DFT results

Crystal  Symmetry  Case  Theory  Remark  Result  experiment
K2Hf2O5  Pnna  -2.25% biaxial strain in the (001) plane  DFT (PBEsol)  -  maximum first-shell K–neighbour separation r_max 2.674 angstrom; strain perpendicular to the (001) plane 2.473 %  -
Hf3Ti5N8  Pmmm  +1.6% uniaxial strain along [100], other dimensions held  DFT (PBE)  -  average nearest-neighbor distance ⟨d_NN⟩ 2.157 angstrom; shortest center-to-vertex distance in the Hf coordination polyhedron 2.158 angstrom; maximum first-shell Hf–neighbour separation r_max 2.228 angstrom  -
NbV  Cmmm  +1.2% biaxial strain in the (010) plane  DFT (PBEsol)  -  cell volume per atom 15.5 A^3/atom  -
cubic perovskite KSnI3  -  at 1.5 gigapascals  DFT (PBE)  -  a-axis length 6.100 angstrom; density 3.939 g/cc; average nearest-neighbor distance ⟨d_NN⟩ 3.303 angstrom; average of the 6 shortest interatomic distances from the Sn site 3.050 angstrom  -
Ta2MoVC4  R-3m  biaxially strained by +0.5% in the (0001) plane  DFT (r2SCAN)  -  electronic density of states near the Fermi level (within about 0.2 eV) 0.341 states/eV per atom  -
SbB7N8  P-6m2  -  r2SCAN+rVV10  -  electronic density of states near the Fermi level (within about 0.4 eV) 0.108 states/eV per atom  -
FeRhAl2  Fm-3m  using the LiRhAl2 cell parameters  DFT (PBEsol)  doubtful  electronic density of states near the Fermi level (within about 0.2 eV) 0.685 states/eV per atom; maximum site-projected spin moment 0.000 μ_B; spin polarization around the Fermi energy -21.42 %  -
t-Se  -  -  r2SCAN+D3(BJ)  -  total energy with respect to the C2/m structure -192.5 meV atom⁻¹  -
VTaN2  P-3m1  -  DFT (PBEsol)  -  electronic density of states near the Fermi level (within about 0.2 eV) 0.414 states/eV per atom; average Fermi velocity 2.912 10⁵ m/s  -
cubic K2TeCl6  Fm-3m  -  DFT (LDA)  -  hole effective mass (harmonic mean over directions) 1.699 m0  -
MgGaAlO4  Imma  -2.4% uniaxial strain along [100]  PBEsol+D3  -  calculated energy gap 4.05 eV  -
Ga2ScB3N6  P3m1  -  PET-OMat-S (machine-learned potential)  -  ΔE_f -0.55 eV per atom  -
ZrAlCSi  R3m  -  DFT (PBE)  -  a-axis length 3.198 angstrom; lattice parameter c 19.97 angstrom; density 4.460 g/cc; average nearest-neighbor distance ⟨d_NN⟩ 2.324 angstrom  -
LaLuN2  P4/mmm  -  DFT (PBEsol)  -  cell volume per atom 15.8 A^3/atom  -
InGaAsP  P1  -  PET-OMat-S (machine-learned potential)  -  cell volume per atom 25.0 A^3/atom  -
GeSb2STe3  -  sheet, -1.5% uniaxial strain in its plane, at right angles to a shortest lattice vector  HSE03  doubtful  ionisation energy 5.14 eV  -
Sb2Te3  -  two-dimensional crystal, uniaxial strain of +1.6% parallel to the shortest primitive vector, no Poisson relaxation  DFT (LDA)  -  calculated energy gap 0.63 eV  -
Ga2PAs  P3m1  -3% biaxial strain in the (10-10) plane  DFT (PBE)  -  lowest zone-center optical phonon frequency (negative if imaginary) 55.61 cm-1  -
ordered Hf0.5Ti0.5O2  Pmc21  +1.5% biaxial strain in (100), no Poisson relaxation  hybrid DFT (HSE06)  -  calculated energy gap 4.20 eV  Hf0.5Ti0.5O2 (orthorhombic, Pbcn): optical gap = 3.42 eV (nanostructure, nanocrystalline sputtered film, allowed indirect transition, optical transmission)
ordered Ga0.5Al0.5P  P3m1  -  DFT (LDA)  doubtful: it includes the strain energy of another functional's geometry  ΔE_f -0.49 eV per atom  -
Ba2BiTaO6  P4/mmm  -  DFT (PBE)  -  ΔE_f -2.37 eV per atom  -
A15 Nb3Pt  Pm-3n  -  DFT (PBE)  -  electronic density of states near the Fermi level (within about 0.2 eV) 1.218 states/eV per atom  -
In3Al3N5P  P3m1  +2.4% biaxial strain in the (0001) plane  DFT (PBEsol)  -  cell volume per atom 14.3 A^3/atom  -
Sn2SbTaO6  Pmm2  -  DFT (PBEsol)  -  calculated energy gap 0.00 eV  -